Simulation summary

1. Al₂PAs [P4̄m2]: PET-OMat-S (machine-learned potential) Hill-averaged shear modulus GH 42.58 GPa, Hill-averaged Young's modulus 107.1 GPa, c11 139.3 GPa, c12 28.22 GPa, c13 54.18 GPa, c33 112.7 GPa
2. TaSiC₂ [P3m1]: PET-MAD-S 1.6 (machine-learned potential) Hill-averaged shear modulus GH 95.12 GPa, Hill-averaged Young's modulus 248.0 GPa, c11 359.1 GPa, c12 92.68 GPa, c13 161.0 GPa, c33 357.4 GPa
3. In₂GaAl₃Sb₃As₃ [Cm]: SevenNet-l3i5 (machine-learned potential) Hill-averaged shear modulus GH 20.70 GPa, Hill-averaged Young's modulus 54.64 GPa, Poisson's ratio (Voigt–Reuss–Hill average) 0.320, empirical-model Hv 3.125 GPa, speed of sound (longitudinal, polycrystalline) 4.074 km/s, vt (polycrystal) 2.095 km/s
4. SnSi5 [I-4m2]: PET-OMat-S (machine-learned potential) Hill-averaged shear modulus GH 46.96 GPa, Hill-averaged Young's modulus 116.6 GPa, c11 145.6 GPa, c12 29.40 GPa, c13 51.72 GPa, c33 121.1 GPa
5. YAlN₂ [C2/m]: GGA-PBEsol Hill-averaged shear modulus GH 59.97 GPa, Hill-averaged Young's modulus 155.8 GPa, Poisson's ratio (Voigt–Reuss–Hill average) 0.299, speed of sound (longitudinal, polycrystalline) 6.943 km/s, vt (polycrystal) 3.716 km/s
6. PbSn₃Ge₄ [Amm2]: GFN1-xTB (tight binding) Hill-averaged shear modulus GH 18.78 GPa, Hill-averaged Young's modulus 51.27 GPa
7. LaYRu₄Sb₄ [C2/m]: MACE-MPA-0 (machine-learned potential) Hill-averaged shear modulus GH 32.49 GPa, Hill-averaged Young's modulus 88.88 GPa, Poisson's ratio (Voigt–Reuss–Hill average) 0.368, speed of sound (longitudinal, polycrystalline) 4.229 km/s, vt (polycrystal) 1.934 km/s, ΘD (elastic) 233.8 K
8. half-Heusler LiMgBi: optB88-vdW Hill-averaged shear modulus GH 21.87 GPa, Hill-averaged Young's modulus 53.57 GPa, c11 56.36 GPa, c12 20.48 GPa, c44 24.96 GPa